TiSnPtS₆ (P3m1, trigonal) | rVV10 (remark: doubtful: the cells may differ in a second way, such as a distortion that only some of them made, so their differences needn't come from the stated change; without LO-TO splitting) | highest Γ-point phonon frequency 349 cm-1
Hf3Ge3N8 (R-3m), -3% biaxial strain in the (11-20) plane | DFT (r2SCAN) (remark: without LO-TO splitting) | highest Γ-point phonon frequency 897 cm-1